trigonal Cl2SSc2 (P-3m1, trigonal) was studied in r²SCAN, where its average volume per atom equals 21 Å3/atom. Within r²SCAN, rhombohedral Bi4CuGeIr7Se8Te3 (R3, rhombohedral) is found to have a net magnetic moment μ of 0.0 μB per atom. Within G0W0@r2SCAN, HfW2O8 (P-3m1) (start: r²SCAN) is found to have a minimum direct G0W0 band gap (r2SCAN starting point) of 6.42 eV and a r2SCAN-based G0W0 direct–fundamental gap difference of 0.09 eV. cubic RhTeY (F-43m, cubic) (temperature: 600, carriers: holes, doping: 19) was studied in strained cells' stresses (r2SCAN+rVV10), where its longitudinal modulus used as AMSET input equals 177 GPa. tetragonal InPb5Te4 (I4/mmm, tetragonal) was studied in r2SCAN+rVV10, where its spin polarization of the current (negative for minority spin) equals 0.00 %, its r.m.s. velocity on the Fermi surface equals 8.30 10⁵ m/s, its lowest plasma frequency ωp along any direction equals 3.84 eV, its bulk resistivity times mean free path, ρ0λ equals 24.1 10⁻¹⁶ Ω m², its best-axis resistivity scaling figure of merit ρ0 × λ equals 15.9 10⁻¹⁶ Ω m² and its ρλ figure of merit along the least favorable axis equals 32.3 10⁻¹⁶ Ω m². trigonal BaMn4O12Sr3 (P-3m1, trigonal) was studied in r2SCAN+U, where its E_form equals -2.5 eV per atom. CuSbTe2 (Pnma) (temperature: 600, bands: hse06, carriers: electrons, doping: 19) was studied in strained cells' levels (r2SCAN, without spin-orbit coupling), where its electron DP constant equals 2.0 eV. h-BN-type magnesia was studied in r²SCAN, where its fraction of the positive contribution to thermal expansion canceled by modes with negative Grüneisen parameters at 300 K (r2SCAN) equals 2 % and its direction-averaged CLTE at 300 K (full QHA with r2SCAN) equals 8.6 10⁻⁶/K. Experiment gives MgO (Fm-3m) a linear thermal expansion coefficient of 13 10⁻⁶/K (mean up to 1000 C). orthorhombic CaN5OTa3 (Cmcm, orthorhombic) was studied in HSE (remark: without LO-TO splitting), where its highest phonon wavenumber at q = 0 (without LO–TO splitting) equals 883 cm⁻¹. Within r2SCAN+rVV10, monoclinic F11Ga3N2O2 (C2/c, monoclinic) is found to have an average volume per atom of 12 Å3/atom. chalcopyrite As2BeSi was studied in r²SCAN, where its E_form equals -0.3 eV per atom. Hf2C (R-3m) was studied in r2SCAN+D4, where its modulus of rigidity (G) equals 58 GPa and its elastic modulus equals 154 GPa. tetragonal CHf2N (P4/mmm, tetragonal) was studied in r²SCAN, where its average volume per atom equals 12 Å3/atom. K4ZnO3 (Cc) was studied in r²SCAN, where its optical dielectric constant equals 2.90, its frequency of the lowest-lying optic mode at the zone centre equals 29 cm⁻¹, its frequency of the highest optical mode at the Γ point (LO–TO splitting included) equals 559 cm⁻¹ and its mean polar phonon frequency equals 57 cm⁻¹. Within r²SCAN, monoclinic N2Ti5 (C2/c, monoclinic) is found to have a net magnetic moment μ of 0.0 μB per atom. Within r²SCAN, monoclinic hafnium zirconate (P2/c, monoclinic) is found to have a clamped-ion permittivity ε∞ computed with the r2SCAN functional of 4.54.